Computed values

Task: estimate the SCAN result for a neutral Se vacancy (V(Se)) (site 6 of 7) in Ga4SnSe7 in Pc (24-atom supercell).
Answer: calculated largest eigenvalue gap in the neighborhood of the Fermi level 0.499 eV and calculated energy of the lowest unoccupied state relative to the highest occupied state 0.499 eV
When undoped Ga4SnSe7 (monoclinic, Pc) is measured, the band gap is 2.55 eV (single crystal).

Q: What does AM05 give for a Mo substitutional on Nb (Mo(Nb)) (site 2 of 2) in Nb2YLaO8 in C2 (on 1 of 4 sublattice sites)?
A: The calculated largest eigenvalue gap in the neighborhood of the Fermi level is 2.655 eV and the calculated energy of the lowest unoccupied state relative to the highest occupied state is 0.030 eV.

Task: estimate the r2SCAN result for a Sn substitutional on P (Sn(P)) in ferroelectric cesium dihydrogen phosphate (with 25% tin).
Answer: calculated largest eigenvalue gap in the neighborhood of the Fermi level 3.880 eV and calculated energy of the lowest unoccupied state relative to the highest occupied state 0.015 eV

Task: estimate the r²SCAN+D3(BJ)-ATM result for a neutral Ga vacancy (V(Ga)) (site 2 of 3) in Al2Ga3In3N8 in Cm (32-atom supercell).
Answer: calculated largest eigenvalue gap in the neighborhood of the Fermi level 0.389 eV and calculated energy of the lowest unoccupied state relative to the highest occupied state 0.277 eV